4Hb-tantalum diselenide, -3.6% biaxial strain in the (0001) plane
functional: PBE+D3(BJ)
relative change in the (0001) interplanar spacing: 1.467 %

ordered AlAs₀.₇₅Sb₀.₂₅ (space group Pmm2, no. 25), -0.8% biaxial strain in the (100) plane
functional: DFT (PBE)
min. optical phonon freq. at Γ (imag. as negative): 67.01 cm⁻¹

AgNaO (space group P4/mmm, no. 123)
functional: r2SCAN meta-GGA
remark: doubtful
density of electronic states g(E) within roughly 0.2 eV on either side of the Fermi level: 0.028 states/eV per atom

HfTa2Nb2N5 (space group R3m)
functional: PET-OMat-S (machine-learned potential)
c44: 152.9 GPa